Computed values

Crystal, Symmetry, Method, Lattice parameter along the a axis [Å], Unit-cell parameter c [Å], Density [g cm⁻³], ⟨dNN⟩ [Å], Shortest Mg–X distance (X in the first shell) [Å], d_max from Mg to its first coordination shell [Å]
MgCd4Se2Te3, I-4m2, PBEsol, 4.486, 31.03, 5.397, 2.710, 2.594, 2.594